Computed values

r²SCAN+rVV10 gives C5H5CoN7O2 (P21/c) a Co 3d orbital occupancy per atom of 7.3, a DOS-weighted average of E − E_VBM over occupied Co 3d states of -1.88 eV, a C 2p orbital occupancy per atom of 2.5, a DOS-weighted average of E − E_VBM over occupied C 2p states of -5.76 eV, an O 2p orbital occupancy per atom of 4.8 and a DOS-weighted average of E − E_VBM over occupied O 2p states of -4.97 eV.